Calculated properties

the gas-phase ligand exchange WBr5 + SiCl4 → WBr4Cl + SiBrCl3; CCSD(T)//ωB97X-D3(BJ) (remark: not checked against measurements; strong spin-orbit coupling is left out); ΔrH(298 K): 10.1 kJ mol⁻¹
reaction Al(CH3CH(CH2)CH3)2(Cp)* → Al(CH3CH(CH2)CH3)2* + (Cp)* on Al/Cu-terminated θ-CuAl2(101); rev-vdW-DF2 (remark: this method missed its lab check; only an estimate, as no saddle converged); activation energy from the adsorbed reactant: 0.43 eV; energy of the activated complex relative to the reactant in the gas phase: -1.00 eV
a single Au adatom on monolayer 1T-HfS2; rev-vdW-DF2 (remark: the same calculation in r2SCAN+rVV10 missed its lab check on metal adatoms); Eb of the adatom relative to the free atom (negative = bound): -1.218 eV
elementary step Si2H6* → SiH3SiH2* + H* on the Ni/Si-terminated NiSi(111) surface precovered by 1.9 Me-amd nm⁻², 1.54 nm² cell, Me-amd: N,N'-dimethylacetamidinate; harmonic transition-state theory on RPBE//rev-vdW-DF2 (remark: the layer rearranges into a higher form than its reference, and a lower one may exist; the search may have missed a lower arrangement of the layer; getting through the layer probably has a higher barrier); log10 kb (s⁻¹ per site, unit coverages) at 300 °C: -5.5; decadic logarithm of the reactive sticking coefficient at 300 °C in the absence of blocking by the layer: -12.4
amorphous-phase InGaZnO4, Ga atom (neighbours O at 1.80, 1.81 and 1.94 Å; nearest metal Zn at 2.89 Å; 1.78 Å from the defect) with the most spin in its sphere at an O vacancy holding one H (charge 0; as H on metal; the missing O was bonded to 2 Ga and 1 Zn; nearest metals Ga at 1.7 Å, Ga at 1.8 Å, Zn at 2.0 Å, Zn at 3.8 Å and In at 3.8 Å); HSE06 on r2SCAN geometries (remark: a learned potential made the glass; it may ionize in a larger cell; this form is never the stable one in HSE06); s-orbital spin population in the atom's PAW sphere: 0.114 electrons; p-orbital spin population in the atom's PAW sphere: 0.117 electrons; d-projected spin population within the atomic PAW sphere: 0.009 electrons
Si(100)-(2×1) dimer rows capped with one Cl per dimer atom, 3.4 Cl per nm² swapped for F, one impact of a neutral 25 eV Ar atom, polar angle 0°, aim 0.1 Å from highest Si, trajectory clearing F at 1.5 Å above the top by 0.58 Å and Si at the top by 0.10 Å, T_slab = 0 K, at F_max on the projectile; r2SCAN molecular dynamics (remark: one trajectory, not a mean); net force on the projectile: 26.7 eV/Å; separation between the projectile and its nearest F neighbour: 1.58 Å; projectile depth coordinate measured from the host's highest atom (positive into the solid): -2.65 Å; kinetic energy E_kin of the bombarding particle: 11.15 eV
the reaction Si2H6* → 2 SiH3* on Co/Si-terminated CoSi(100) precovered with 1.9 (Cp) per nm², 1.56 nm² cell; harmonic transition-state theory on optB88-vdW//rev-vdW-DF2 (remark: the same calculation in rev-vdW-DF2 missed its lab check on clean surfaces' barriers); log10 kb (s⁻¹ per site, unit coverages) at 300 °C: 6.1; decadic logarithm of the reactive sticking coefficient at 300 °C in the absence of blocking by the layer: 0.0
hafnium oxide (HfO2) [Pca21], hafnium-site silicon neighboring hafnium-site silicon (Si_Hf–Si_Hf), charge -1, spin 1/2, about C1 symmetry, nucleus: O with 1 Si at 1.65 Å and 2 Hf at 2.19 to 2.21 Å, 1.65 Å from the atom with the most spin; hybrid DFT (HSE06) (remark: this charge is never the stable one; the electron may be partly the host's own); isotropic hyperfine parameter a for ¹⁷O: -71.3 MHz; A_dip(¹⁷O) (A∥ = A_iso + 2A_dip): -12.0 MHz; eQV_zz/h at the ¹⁷O nucleus: 3.31 MHz; electric field gradient asymmetry parameter: 0.83; N↑ − N↓ in the atom's Voronoi cell: 0.072 electrons; s-orbital spin population in the atom's PAW sphere: 0.008 electrons
reaction Rh(EtCp)(cod)* → Rh(EtCp)* + cod* on Rh(111) precovered with 5.7 CO per nm², 1.57 nm² cell, cod: 1,5-cyclooctadiene; r2SCAN+rVV10//rev-vdW-DF2 (remark: the same calculation in rev-vdW-DF2 missed its lab check on clean surfaces' barriers; the barrier may be too high, as the path starts above the reactants' lowest state; DFT didn't follow the whole path; the slab's lower magnetic state isn't used; the clean surface's value is doubtful); difference in gas-referenced transition-state energy between the covered and clean surfaces (covered − clean): -0.71 eV
F-doped Ru(0001)/bcc Ta(110) coincidence interface, lowest-energy interstice, 1 solute/0.76 nm², 6:5 surface cells, 19.5° twist, 0.2% and -1.8% strain in Ta; DFT (r2SCAN) (remark: not checked against measurements; an idealized interface, with no sites tried inside the Ta); solute segregation energy, referenced to a substitutional site in bulk Ru (negative values favour segregation): -3.39 eV
Ta2N [P-31m], interstitial He, another low site, He next to 4 Ta and 3 N, 1.44 Å from the nearest ideal Ta site; DFT (r2SCAN); net Bader charge of helium: -0.14 e; Bader atomic volume of helium: 3.9 Å^3
zirconium nitride (ZrN) [Fm-3m], strained along the (110) plane normal, no lateral cell relaxation; RPBE; true tensile stress σ at ε = 1.2%: 4.80 GPa; true tensile stress σ at ε = 3%: 11.3 GPa; true tensile stress σ at ε = 6%: 20.5 GPa; true tensile stress σ at ε = 9%: 27.7 GPa; true tensile stress σ at ε = 12%: 33.3 GPa; true tensile stress σ at ε = 15%: 37.3 GPa
4H-SiC [P63mc], vanadium (V, which isn't a vacancy) on Si's site next to interstitial H, 4H polytype, charge -2, spin 1, on the quasi-cubic site of Si, about Cs symmetry, nucleus: Si with 4 C at 1.83 to 1.90 Å, 3.16 Å from the atom with the most spin, mean of 3 alike; PBEsol on HSE06 geometries; N↑ − N↓ in the atom's Voronoi cell: 0.013 electrons
alpha-quartz GeO2 [P3121], Al on Ge's site next to N on O's site, charge 0, spin 1, about C1 symmetry, nucleus: O with 2 Ge at 1.75 Å, 3.18 Å from the atom with the most spin; hybrid DFT (HSE06); isotropic hyperfine parameter a for ¹⁷O: -2.61 MHz; A_dip(¹⁷O) (A∥ = A_iso + 2A_dip): -0.95 MHz; eQV_zz/h at the ¹⁷O nucleus: -7.36 MHz; electric field gradient asymmetry parameter: 0.67; N↑ − N↓ in the atom's Voronoi cell: 0.009 electrons; s-orbital spin population in the atom's PAW sphere: 0.001 electrons
adsorbate-free β-Si3N4(0001) surface, band of the antisymmetric deformation of CH3 bonded to two Si (the lower in wavenumber of 2 such; one mode per cell) at the reacting site after the step SiMe3(NMe2) → SiMe3* + NMe2*, 1.5 nm² supercell; r2SCAN+rVV10 (remark: not checked against measurements; the product may have lower forms); IR intensity per cell with the field normal to the surface: 1.7 km/mol
amorphous 1:1:2 indium-gallium-zinc oxide, Zn atom (bonded to 4 O; 3.64 Å from the defect) at an O vacancy holding one H (charge +1; as H on metal; the missing O was bonded to 2 Ga and 1 Zn; nearest metals Ga at 1.8 Å, Zn at 2.2 Å, Ga at 2.9 Å, Zn at 3.1 Å and Zn at 3.2 Å); DFT (r2SCAN) (remark: such values missed their lab check; a learned potential made the glass; includes a lasting rearrangement of the glass; the sign means little, as η is near 1); ⁶⁷Zn C_Q: 9.2 MHz; quadrupolar asymmetry parameter ηQ: 0.92
polar orthorhombic (Pca21) Hf0.75Zr0.25O2 with Ge on 6.25% of the cation sites, stress-free, one quasi-random Hf23Zr7Ge2O64 cell, uniform polarization reversal with oxygen crossing the cation planes, through Pbcm; r2SCAN+rVV10; average displacement of the anions with respect to the cations: 0.783 Å; effective anion charge averaged over the switching path: -2.05 e
α-Al2O3, oxygen monovacancy neighboring aluminum-site hafnium (V_O–Hf_Al), lowest-energy configuration for each charge state; DFT (r2SCAN) (remark: the spin is unsure; the supercell may bias an open shell's anisotropy; not checked against measurements); slope of defect formation energy vs. (001) biaxial tensile strain, charge state -1, Fermi level at VBM: -336 meV/%; lowest slope of formation energy vs. tensile strain among defect orientations, uniaxial stress along [100], charge -1, Fermi level at the valence band maximum: -159 meV/%; maximum strain derivative of the defect formation energy over orientations, uniaxial tension along [100], charge state -1, Fermi level at the VBM: -69 meV/%
Mo_2 cluster on the bare (0001) surface of hexagonal La2O3, lowest-lying isomer found, unreacted with the support; r2SCAN+rVV10 (remark: this method missed its lab check); island binding energy per atom with respect to well-separated adatoms (> 0 if bound): 1.64 eV; E_detach (one atom to an isolated adatom): 3.28 eV; ΔE per atom relative to bulk metal: 3.54 eV; Eb/n relative to isolated gas-phase atoms (positive = bound): 2.45 eV
bare GaN(10-10), surface Ga atom (bonded to 3 N, and to Pt of the adsorbate; level with the adsorbate-free surface's top heavy atom) beside reacted Pt(MeCp)Me3 (split into C8H13Pt (on Ga and N) and CH3 (on Ga)), coverage 1.01 per nm²; r2SCAN on r2SCAN+rVV10 geometries (remark: other products may be lower); initial-state Bader charge of Ga (no core hole): 1.51 e; Bader charge on Ga in the core-hole state, including the charge of the hole: 1.76 e
reaction SiHCH3* → CH3* + SiH* on Mo/Si-terminated tetragonal MoSi2(110); r2SCAN+rVV10//rev-vdW-DF2 (remark: not checked against measurements); ΔEr (each adsorbed species calculated separately): 0.64 eV
MoS2, 6 layers, stacked AbA BcB AbA CaC AbA BcB, sites labeled bottom to top, uppercase for anions and lowercase for cations; r2SCAN+rVV10; vertical distance between the adjacent surface atomic planes of layers 1 and 2, counted from the bottom: 3.103 Å; vertical distance between the adjacent surface atomic planes of layers 2 and 3, counted from the bottom: 3.095 Å; vertical distance between the adjacent surface atomic planes of layers 3 and 4, counted from the bottom: 3.094 Å; vertical distance between the adjacent surface atomic planes of layers 4 and 5, counted from the bottom: 3.096 Å; vertical distance between the adjacent surface atomic planes of layers 5 and 6, counted from the bottom: 3.104 Å
2H-MoSe2 (P63/mmc) with Os on 4.17% of the Mo sites (6.7×10²⁰ cm⁻³), bulk layered crystal, periodic array of neutral dopants, at the undoped r2SCAN+rVV10 lattice, site symmetry mm2, no spin-orbit coupling; LAK on r2SCAN+rVV10 geometries (remark: not checked against measurements; another form is close in energy, and other methods may prefer it); doping-induced valence band edge shift (aligned at the host cores): -0.064 eV; fraction of spectral weight preserved at the valence band edge: 90 %; fraction of the valence band edge state on osmium: 4.7 %; host-core-aligned shift of the conduction band minimum (CBM) with doping: -0.054 eV; spectral weight retained by the conduction band edge: 79 %; osmium character of the conduction band edge: 7.9 %
diffusion of the pair of substitutional S and a vacancy on Si sites along the coincidence interface of tetragonal MoSi2(110) with Ti(0001), 4:9 coincidence cell, rotation angle 0.1°, Ti strained by 2.8% and 2.5%; DFT (r2SCAN) (remark: this method missed its lab check; an idealized interface); defect segregation energy with respect to bulk MoSi2 (negative = bound): -2.30 eV